| Crystal | Case | Functional | Remark | Result |
|---|---|---|---|---|
| ZnO (P63mc) with Sb on 6.25% of the Zn sites (2.6×10²¹ cm⁻³) | periodic array of neutral dopants, at the undoped r2SCAN lattice, site symmetry 1, no spin-orbit coupling | LAK on r²SCAN geometries | the same calculation in HSE06 missed its lab check; another form is close in energy, and other methods may prefer it | optical effective mass along the c axis (undoped host, rigid bands, same electron concentration) 0.567 mₑ; rigid-band optical mass m*_opt perpendicular to c of the undoped crystal at matched electron density 0.586 mₑ |
| gaseous CoH | name: cobalt monohydride | ωB97M-V without VV10//ωB97X-D3(BJ) | - | permanent dipole moment (PDM) 2.86 D |